Simulation summary

MnCuZn2 [#123] / r2SCAN with spin–orbit coupling / m_orb(Mn) for M ∥ c: 0.008 Bohr magnetons / Mn orbital moment for magnetization along the a axis: 0.008 Bohr magnetons
NbCo [#63] / r2SCAN with spin–orbit coupling / Co orbital moment for magnetization along the a axis: 0.040 Bohr magnetons / m_orb(Nb) for M ∥ c: 0.012 Bohr magnetons
RbFe(CO3)2 [#148] / r2SCAN with spin–orbit coupling / Fe orbital moment for magnetization along [−0.63 −0.90 1]: 0.016 Bohr magnetons / Fe orbital moment for magnetization along [0 1 0.04]: 0.015 Bohr magnetons
V2RhPt5 [#55] / r2SCAN with spin–orbit coupling / V orbital moment for magnetization along the b axis: -0.003 Bohr magnetons / Rh orbital moment for magnetization along the b axis: 0.024 Bohr magnetons / V orbital moment for magnetization along the a axis: -0.001 Bohr magnetons / Rh orbital moment for magnetization along the a axis: 0.021 Bohr magnetons
Mn5FeCo4 [#123] / r2SCAN with spin–orbit coupling / Fe orbital moment for magnetization along the a axis: 0.056 Bohr magnetons
Ni3Ir2 [#166] / r2SCAN with spin–orbit coupling / m_orb(Ir) for M ∥ c: 0.014 Bohr magnetons / Ir orbital moment for magnetization along the a axis: 0.093 Bohr magnetons
RbBaMoF6 [P-31c] / r2SCAN with spin–orbit coupling / m_orb(Mo) for M ∥ c: -0.076 Bohr magnetons / m_orb(Mo) for M ∥ [1 −1 0]: -0.064 Bohr magnetons
Ni2In-type MnPtGa / r2SCAN with spin–orbit coupling / m_orb(Mn) for M ∥ c: 0.026 Bohr magnetons / m_orb(Pt) for M ∥ c: 0.029 Bohr magnetons / m_orb(Ga) for M ∥ c: -0.002 Bohr magnetons / Mn orbital moment for magnetization along the a axis: 0.006 Bohr magnetons / Pt orbital moment for magnetization along the a axis: 0.028 Bohr magnetons / Ga orbital moment for magnetization along the a axis: -0.002 Bohr magnetons
Cs2RbMnCl6 [#139] / r2SCAN with spin–orbit coupling / m_orb(Mn) for M ∥ c: -0.009 Bohr magnetons / Mn orbital moment for magnetization along the a axis: 0.005 Bohr magnetons
La3MnGa3Ge2 [#189] / r2SCAN with spin–orbit coupling / m_orb(Mn) for M ∥ c: -0.009 Bohr magnetons / Mn orbital moment for magnetization along the a axis: 0.004 Bohr magnetons
Hf3Fe4P4 [#71] / r2SCAN with spin–orbit coupling / Fe orbital moment for magnetization along the b axis: 0.078 Bohr magnetons
Cr2MnSnN [P4/mmm] / r2SCAN with spin–orbit coupling / m_orb(Cr) for M ∥ c: -0.014 Bohr magnetons / m_orb(Mn) for M ∥ c: 0.020 Bohr magnetons / Cr orbital moment for magnetization along the b axis: -0.006 Bohr magnetons / Mn orbital moment for magnetization along the b axis: 0.008 Bohr magnetons
ScTi5Co6 [#71] / r2SCAN with spin–orbit coupling / m_orb(Sc) for M ∥ c: -0.008 Bohr magnetons / Sc orbital moment for magnetization along the a axis: -0.008 Bohr magnetons
Rb2GdYSe4 [#164] / r2SCAN with spin–orbit coupling / Gd orbital moment for magnetization along [0.10 0.19 1]: 0.020 Bohr magnetons / Gd orbital moment for magnetization along the a axis: 0.018 Bohr magnetons
CuCrVS4 [#74] / r2SCAN with spin–orbit coupling / Cr orbital moment for magnetization along the b axis: -0.018 Bohr magnetons / m_orb(Cr) for M ∥ c: -0.017 Bohr magnetons
TaMoCo4 [#164] / r2SCAN with spin–orbit coupling / m_orb(Mo) for M ∥ c: 0.015 Bohr magnetons / Mo orbital moment for magnetization along the a axis: 0.010 Bohr magnetons
K2MnBr5 [#107] / r2SCAN with spin–orbit coupling / Mn orbital moment for magnetization along the a axis: 0.030 Bohr magnetons
Fe5IrPt2 [I4/mmm] / r2SCAN with spin–orbit coupling / m_orb(Ir) for M ∥ c: 0.095 Bohr magnetons / m_orb(Pt) for M ∥ c: 0.122 Bohr magnetons / Ir orbital moment for magnetization along the a axis: 0.113 Bohr magnetons / Pt orbital moment for magnetization along the a axis: 0.103 Bohr magnetons
La2MnO2Se2 [P-4m2] / r2SCAN with spin–orbit coupling / m_orb(Mn) for M ∥ c: 0.014 Bohr magnetons / Mn orbital moment for magnetization along the a axis: 0.016 Bohr magnetons
Y6MnBi2 [#189] / r2SCAN with spin–orbit coupling / m_orb(Bi) for M ∥ c: 0.005 Bohr magnetons / Bi orbital moment for magnetization along the a axis: 0.007 Bohr magnetons
Sc5Co4Sn [#123] / r2SCAN with spin–orbit coupling / m_orb(Sn) for M ∥ c: -0.002 Bohr magnetons / Sn orbital moment for magnetization along the a axis: -0.003 Bohr magnetons
Zr6FeGe2 [#189] / r2SCAN with spin–orbit coupling / m_orb(Fe) for M ∥ c: 0.042 Bohr magnetons / Fe orbital moment for magnetization along the a axis: 0.034 Bohr magnetons
V3RhIr2 [#123] / r2SCAN with spin–orbit coupling / m_orb(Ir) for M ∥ c: -0.002 Bohr magnetons
FeOF [#14] / r2SCAN with spin–orbit coupling / Fe orbital moment for magnetization along [1 0 0.86]: 0.016 Bohr magnetons / O orbital moment for magnetization along [1 0 0.86]: -0.002 Bohr magnetons / Fe orbital moment for magnetization along the b axis: 0.016 Bohr magnetons / O orbital moment for magnetization along the b axis: 0.002 Bohr magnetons
Mn2Pt9Zn [#123] / r2SCAN with spin–orbit coupling / m_orb(Mn) for M ∥ c: 0.023 Bohr magnetons / Mn orbital moment for magnetization along the a axis: 0.025 Bohr magnetons
MnRuIrSn [#216] / r2SCAN with spin–orbit coupling / m_orb(Mn) for M ∥ [1 −1 1]: 0.040 Bohr magnetons / m_orb(Ir) for M ∥ [1 −1 1]: -0.001 Bohr magnetons / m_orb(Mn) for M ∥ [110]: 0.040 Bohr magnetons / m_orb(Ir) for M ∥ [110]: 0.013 Bohr magnetons
Sc3ZrFe8 [#160] / r2SCAN with spin–orbit coupling / m_orb(Zr) for M ∥ c: -0.020 Bohr magnetons / Zr orbital moment for magnetization along the a axis: -0.020 Bohr magnetons
Rb2MnSnS4 [I-4] / r2SCAN with spin–orbit coupling / m_orb(Mn) for M ∥ c: 0.006 Bohr magnetons / Mn orbital moment for magnetization along the a axis: 0.004 Bohr magnetons
FePt2Cu [#123] / r2SCAN with spin–orbit coupling / m_orb(Fe) for M ∥ c: 0.050 Bohr magnetons / Fe orbital moment for magnetization along the a axis: 0.064 Bohr magnetons
C10H14B2Cl4MnN2O4 [#2] / r2SCAN with spin–orbit coupling / Mn orbital moment for magnetization along [1 −0.78 −0.06]: 0.005 Bohr magnetons / Mn orbital moment for magnetization along [1 0.02 0.69]: 0.004 Bohr magnetons
WCrAl [Pnma] / r2SCAN with spin–orbit coupling / W orbital moment for magnetization along the b axis: -0.012 Bohr magnetons / Cr orbital moment for magnetization along the b axis: 0.008 Bohr magnetons / W orbital moment for magnetization along the a axis: -0.009 Bohr magnetons / Cr orbital moment for magnetization along the a axis: 0.011 Bohr magnetons
K3YIr2O9 [P63/mmc] / r2SCAN with spin–orbit coupling / m_orb(Ir) for M ∥ c: -0.022 Bohr magnetons / Ir orbital moment for magnetization along the a axis: -0.019 Bohr magnetons